At the PBEsol level, Si: the Si(001) surface with 3 O and 3 H added, structure 21842a shows an E_rel (start = 0) of -2.56 eV.